Calculated properties

Cs2PdICl3 (space group Amm2) was studied in r2SCAN+rVV10 shifted to the HSE06 gap, where its refractive index n (λ → ∞) equals 1.79, its high-frequency dielectric constant equals 3.20, its refractive index at a wavelength of 589 nm equals 1.85, its Δn(λ → ∞) equals 0.244, its birefringence (λ = 589 nm) equals 0.311 and its threshold energy for direct absorption of 1 per micrometer equals 3.13 eV.

Within r2SCAN+U shifted to the HSE06 gap, VP4O12 (space group C2/c) is found to have a refractive index n (λ → ∞) of 1.74, a high-frequency dielectric constant of 3.02, a refractive index at a wavelength of 589 nm of 1.78, a Δn(λ → ∞) of 0.164, a birefringence (λ = 589 nm) of 0.211 and an Abbe number of 20.

Within r2SCAN+rVV10 shifted to the HSE06 gap, K3Mg2Br7 (potassium magnesium bromide) (space group Cmmm) is found to have a refractive index n (λ → ∞) of 1.74, a high-frequency dielectric constant of 3.04, a refractive index at a wavelength of 589 nm of 1.78, a Δn(λ → ∞) of 0.008, a birefringence (λ = 589 nm) of 0.008 and an Abbe number of 34.

Within r2SCAN+rVV10 shifted to the HSE06 gap, C16H18O3 (space group P21) is found to have a refractive index n (λ → ∞) of 1.83, a high-frequency dielectric constant of 3.33, a refractive index at a wavelength of 589 nm of 1.91, a Δn(λ → ∞) of 0.334, a birefringence (λ = 589 nm) of 0.450 and an Abbe number of 12.

Within r2SCAN+rVV10 shifted to the HSE06 gap, ordered TlTe0.5S1.5 (space group Pnma) is found to have a refractive index n (λ → ∞) of 3.04, a high-frequency dielectric constant of 9.25, a refractive index at a wavelength of 589 nm of 3.73, a Δn(λ → ∞) of 0.292, a birefringence (λ = 589 nm) of 0.468 and a threshold energy for direct absorption of 1 per micrometer of 1.96 eV.

Within r2SCAN shifted to the HSE06 gap, RaHf(AsO4)2 (space group C2/m) is found to have a refractive index n (λ → ∞) of 1.72, a high-frequency dielectric constant of 2.96, a refractive index at a wavelength of 589 nm of 1.74, a Δn(λ → ∞) of 0.039, a birefringence (λ = 589 nm) of 0.040 and an Abbe number of 53.

Within r2SCAN shifted to the HSE06 gap, EuHP4O12 (space group P-1) is found to have a refractive index n (λ → ∞) of 1.56, a high-frequency dielectric constant of 2.44, a refractive index at a wavelength of 589 nm of 1.57, a Δn(λ → ∞) of 0.045, a birefringence (λ = 589 nm) of 0.050 and an Abbe number of 58.

ZnBeS2 (zinc beryllium sulfide) (space group I-42d) was studied in r2SCAN shifted to the HSE06 gap, where its refractive index n (λ → ∞) equals 2.27, its high-frequency dielectric constant equals 5.15, its refractive index at a wavelength of 589 nm equals 2.34, its Δn(λ → ∞) equals 0.027, its birefringence (λ = 589 nm) equals 0.031 and its Abbe number equals 26.

K4BeP2 (potassium beryllium phosphide) (space group R-3m) was studied in r2SCAN+rVV10 shifted to the HSE06 gap, where its refractive index n (λ → ∞) equals 2.12, its high-frequency dielectric constant equals 4.49, its refractive index at a wavelength of 589 nm equals 2.37, its Δn(λ → ∞) equals 0.300, its birefringence (λ = 589 nm) equals 0.483 and its threshold energy for direct absorption of 1 per micrometer equals 2.62 eV.

CoSbS (space group Pca21) was studied in r2SCAN shifted to the HSE06 gap, where its refractive index n (λ → ∞) equals 4.13, its high-frequency dielectric constant equals 17.0, its refractive index at a wavelength of 589 nm equals 5.53, its Δn(λ → ∞) equals 0.096, its birefringence (λ = 589 nm) equals 0.520 and its threshold energy for direct absorption of 1 per micrometer equals 1.57 eV.

Within r2SCAN shifted to the HSE06 gap, Ca2YBiO6 (calcium yttrium bismuth oxide) (space group R3) is found to have a refractive index n (λ → ∞) of 1.98, a high-frequency dielectric constant of 3.92, a refractive index at a wavelength of 589 nm of 2.04, a Δn(λ → ∞) of 0.034, a birefringence (λ = 589 nm) of 0.037 and an Abbe number of 21.

Within r2SCAN+rVV10 shifted to the HSE06 gap, AgAt (space group F-43m) is found to have a refractive index n (λ → ∞) of 2.39, a high-frequency dielectric constant of 5.73, a refractive index at a wavelength of 589 nm of 2.54, a threshold energy for direct absorption of 1 per micrometer of 1.45 eV, a calculated absorption onset relative to the band gap of 0.02 eV and a threshold energy for direct absorption of 10 per micrometer of 2.82 eV.

FrBr2 (space group I4/mmm) was studied in r2SCAN+rVV10 shifted to the HSE06 gap, where its refractive index n (λ → ∞) equals 2.11, its high-frequency dielectric constant equals 4.44, its refractive index at a wavelength of 589 nm equals 2.54, its Δn(λ → ∞) equals 1.151, its birefringence (λ = 589 nm) equals 2.027 and its threshold energy for direct absorption of 1 per micrometer equals 2.64 eV.

Within r2SCAN shifted to the HSE06 gap + spin-orbit coupling, ThH2Po (space group Pmmn) is found to have a refractive index n (λ → ∞) of 3.81, a high-frequency dielectric constant of 14.5, a refractive index at a wavelength of 589 nm of 4.73, a Δn(λ → ∞) of 0.468, a birefringence (λ = 589 nm) of 0.632 and a threshold energy for direct absorption of 1 per micrometer of 0.73 eV.

C10H11Cl4GaN2 (space group Cmc21) was studied in r2SCAN+rVV10 shifted to the HSE06 gap, where its refractive index n (λ → ∞) equals 1.72, its high-frequency dielectric constant equals 2.96, its refractive index at a wavelength of 589 nm equals 1.75, its Δn(λ → ∞) equals 0.231, its birefringence (λ = 589 nm) equals 0.257 and its Abbe number equals 29.

Within r2SCAN shifted to the HSE06 gap, BaGaB4O8(OH)·H2O (space group C2/c) is found to have a refractive index n (λ → ∞) of 1.60, a high-frequency dielectric constant of 2.55, a refractive index at a wavelength of 589 nm of 1.61, a Δn(λ → ∞) of 0.053, a birefringence (λ = 589 nm) of 0.055 and an Abbe number of 75.